Q: What does rev-vdW-DF2 give for a cyclopentadienyl (Cp) adlayer on Al/Sc-terminated Al₃Sc(111) (simulation cell of 1.16 nm² in the surface plane) (remark: not checked against measurements)?
A: The mean formation energy per adsorbate at 0.9 per nm², against CH₄(g) and H₂(g) is 4.34 eV, the mean formation energy per adsorbate at 1.7 per nm², against CH₄(g) and H₂(g) is 4.43 eV and the mean formation energy per adsorbate at 2.6 per nm², against CH₄(g) and H₂(g) is 4.52 eV.